Computed values

When Pb8ZnB6O18 (R-3, rhombohedral) (for T = 300 K) is calculated with r²SCAN, the κL along a in a single 100 nm grain is 0.73 W/(m K), the intragrain lattice thermal conductivity along b for a grain size of 100 nm is 0.73 W/(m K) and the grain-interior phonon thermal conductivity parallel to c at 100 nm grain size is 0.58 W/(m K).
When ordered Mg0.5Hg0.5Te (P-4m2, tetragonal) (for T = 300 K) is calculated with r2SCAN+rVV10, the κL along a in a single 100 nm grain is 1.0 W/(m K), the intragrain lattice thermal conductivity along b for a grain size of 100 nm is 1.0 W/(m K) and the grain-interior phonon thermal conductivity parallel to c at 100 nm grain size is 0.54 W/(m K).